DFT results

According to r2SCAN on r2SCAN+rVV10 geometries, intact adsorbed HfCp2Cl2 on bare Co(0001) (coverage 1.19 per nm²) has a Φ (with adsorbate) of 2.88 eV.
At the DFT (r2SCAN) level, N on C's site next to P on C's site in 4H-SiC (P63mc) (in its lowest form at each charge) (remark: not checked against measurements) shows a V<sub>rel</sub> (q = 0) of 10.7 Å³, a strain derivative of the formation energy in charge state 0 under tensile biaxial strain in the (001) plane of -305 meV/%, a strain derivative of the defect formation energy for uniaxial stress along [100] (tensile strain positive), charge state 0, minimum over defect orientations of -138 meV/% and a maximum ∂E<sub>form</sub>/∂ε over orientations, uniaxial tension along [100] with lateral relaxation, charge state 0 of -90 meV/%.
At the B2GP-PLYP-D3(BJ)//ωB97X-D3(BJ) level, the gas-phase dissociative ionization e⁻ + CoCp(CO)(NMe3) → CoCp(CO)⁺ + NMe3 + 2 e⁻ (remark: not checked against measurements; a ground state's spin is unsure; spin-contaminated) shows a thermochemical reaction threshold ΔE(0 K) of 7.73 eV.
At the DD-PBE0 on HSE06 geometries level, S on O's site next to interstitial O in α-quartz SiO2 (P3221) (charge -1, spin 1/2, about C1 symmetry, nucleus: Si with 4 O at 1.59 to 1.64 Å, 2.89 Å from the atom with the most spin) (remark: this charge is never the stable one; the isotropic part lacks core polarization) shows an isotropic ²⁹Si hyperfine parameter A<sub>iso</sub> of 14.1 MHz and a b(²⁹Si) (A∥ = a + 2b) of -0.32 MHz.
At the harmonic transition-state theory on r2SCAN+rVV10//rev-vdW-DF2 level, the reaction Ni(CH2CHCH2)(Cp)* → Ni(CH2CHCH2)* + (Cp)* on Si-terminated NiSi2(111) precovered with 15.6 Ni per nm² (A = 1.15 nm²) (remark: the same calculation in rev-vdW-DF2 missed its lab check on clean surfaces' barriers; close to its periodic image, so may depend on the cell's size; may be too fast, as any rise to the separated fragments isn't counted) shows a log10(k<sub>1</sub>/s⁻¹), forward step, T = 200 °C of 10.2, a log10(k<sub>1</sub>/s⁻¹), forward step, T = 300 °C of 10.8, a log10(k<sub>1</sub>/s⁻¹), forward step, T = 400 °C of 11.2 and a common logarithm of the reaction probability per molecule striking the surface from the gas at 300 °C of 0.0.
At the hybrid DFT (HSE06) level, the (La<sub>Hf</sub>–H<sub>i</sub>) defect complex in zircon-type HfSiO<sub>4</sub> (charge +2, spin 1, about C1 symmetry, nucleus: Hf with 8 O at 2.03 to 2.30 Å, 2.09 Å from the atom with the most spin) (remark: the defect's images may have set the spin's place) shows a local spin population from Voronoi analysis of -0.013 electrons, an integrated s spin density inside the atomic PAW sphere of -0.001 electrons, a p contribution to the site's PAW-sphere spin magnetisation of -0.001 electrons and a d-orbital spin population in the atom's PAW sphere of -0.012 electrons.
According to r2SCAN on HSE06 geometries, the (Ca<sub>Al</sub>–Hf<sub>Al</sub>) defect complex in sapphire (Al<sub>2</sub>O<sub>3</sub>) (charge +1, spin 1/2, about C1 symmetry, nucleus: Al with 6 O at 1.79 to 2.18 Å, 2.18 Å from the atom with the most spin) has a quadrupole coupling constant C<sub>Q</sub>(²⁷Al) of -6.75 MHz and a local spin population from Voronoi analysis of -0.005 electrons.
According to r2SCAN on r2SCAN+rVV10 geometries, a Si atom (in Cl2HSi; bonded to H and 2 Cl, and to O of the surface) of reacted SiHCl3 (split into Cl2HSi (on Cu and O) and Cl (on Cu)) on bare (111) face of Cu<sub>2</sub>O (adsorbate coverage of 0.81 per nm²) (remark: another termination may be more stable; the surface is metastable, as it has a lower form; includes a rearrangement of the slab; other products may be lower; less sure, as electrons probably drifted into a level that the hole pulls down) has a Q<sub>Bader</sub> of Si (final state, incl. core-hole charge) of 2.33 e and a Bader electron gain ΔN of the adsorbate in response to core ionization (overestimates the transferred charge) of 0.45.
According to DFT (r2SCAN), an O atom (bonded to 2 In and 2 Ga at 1.91 to 2.48 Å) in amorphous In-Ga oxide (In:Ga = 1:2) (defect-free, quenched sample 7) (remark: such values missed their lab check; a learned potential made the glass) has a C_Q (e²qQ/h) of ¹⁷O of 3.23 MHz and an asymmetry η<sub>Q</sub> of the quadrupole coupling tensor of 0.73.
At the optB88-vdW on rev-vdW-DF2 geometries level, an ordered monolayer of the phosphonic acid C11H23O3P (R-PO(OH)2 → RPO3H* + H*, R = undec-10-enyl, H* on a surface anion) on pristine m-WO<sub>3</sub>(001) (remark: not checked against measurements; a small difference, which magnifies errors; at one density or more, protons moved, so the layer isn't quite the equation's product) shows a grafting energy per additional molecule between grafting densities of 1.84 and 3.69 nm⁻² (negative = favourable) of -3.2 eV.
According to rev-vdW-DF2, In(CH3)3/Ag(111) (clean surface) (0.87 intact molecules per nm²) (remark: the same calculation in r2SCAN+rVV10 missed its lab check) has an adsorption energy (negative if bound) of -0.72 eV.
According to one-shot HSE06 on r2SCAN+rVV10 orbitals and geometries, a free-standing (100) slab of polar orthorhombic (Pca21) Hf<sub>0.5</sub>Zr<sub>0.5</sub>O<sub>2</sub> with 6 cation layers (polar axis c, Hf and Zr in alternating planes, 1×2 cell, bare, doped with 1 Be for Hf and 1 O vacancy per 51 Å² cell, dopants in the second cation layer at the face with the lower vacuum level before doping) (remark: not checked against measurements; the doped film is only metastable) has a Be solution energy with wurtzite BeO as the Be source and monoclinic HfO<sub>2</sub> as the sink of 1.227 eV per Be.